Simulation summary

Zr3FeN (110) (#63), 12.5 Å thin film by HSE06 hybrid DFT -> workfunction 2.9 eV
SnPt2STe4Se (#8) by DFT (PBEsol) -> volume per atom 24 Å³/atom
RuPtO4 (010) (#14), 6.7 Å thin film by DFT (PBEsol) -> specific surface energy 1.6 J/m^2
AuCuF6 (#148), Cd_Au defect, site fraction 1/4 by r2SCAN meta-GGA -> calculated energy separation between the highest filled and lowest empty states 0.000 eV
Mg2RhIn3 (#51), Mg_In⁰ defect (8-fold site), 24-atom simulation cell by rev-vdW-DF2 -> density of states within about 0.4 eV of the Fermi energy 0.388 states/eV per atom
MnGa4Al (#140), O_i⁰ defect, 24-atom simulation cell by DFT-LDA (remark: doubtful) -> total spin magnetic moment of the cell 2.866 Bohr magnetons
In2Al3P5 (11-20) (#160), 6.0 Å thin film by HSEsol -> calculated Eg 1.2 eV
AlAsSiS (#156), sheet, 3-layer-thick film by DFT-LDA -> conduction-band effective mass 0.61 m_e
LaYCo2 (010) (#38), 4.0 Å thin film by r2SCAN meta-GGA -> near-EF spin polarization 45.83 %, maximum site-projected spin moment 1.801 Bohr magnetons
HfVS2Se2, Vac_S⁰ defect (next to 1 Hf and 2 V) in a sheet, 36-atom cell, μi = μi(pure element) by SevenNet-0 (machine-learned potential) -> E_f 1.3 eV
AuAg2In (#119) by HSE06 hybrid DFT -> density of states within about 0.2 eV of the Fermi energy 0.242 states/eV per atom, average Fermi velocity 15.25 10⁵ m/s
SrZn3 (#59), Mg_Zn defect (site 1 of 2), with 8.33% magnesium by MS-B86bl -> density of states within about 0.4 eV of the Fermi energy 0.473 states/eV per atom